DFT results

zincite (zinc(II) oxide), tin–vacancy defect pair (Sn_Zn–Va_Zn), charge +2, spin 1, about Cs symmetry, nucleus: Zn with 4 O at 1.94 to 2.01 Å, 2.01 Å from the atom with the most spin, mean of 2 alike; hybrid DFT (HSE06); CQ(⁶⁷Zn): 18.3 MHz; asymmetry parameter η: 0.23; local spin population from Voronoi analysis: 0.006 electrons; s-orbital spin population in the atom's PAW sphere: -0.005 electrons; spin-up minus spin-down p occupation in the atom's PAW sphere: -0.006 electrons; integrated d spin density inside the atomic PAW sphere: 0.017 electrons
monoclinic indium gallium zinc oxide (InGaZnO4) (space group P2/m), vacant zinc site (Va_Zn), Ga and Zn ordered in rows, charge +1, spin 1/2, about C1 symmetry, nucleus: Zn with 5 O at 1.95 to 2.21 Å, 2.87 Å from the atom with the most spin; r²SCAN on HSE06 geometries (remark: the state is in doubt); CQ(⁶⁷Zn): 29.8 MHz; local spin population from Voronoi analysis: 0.015 electrons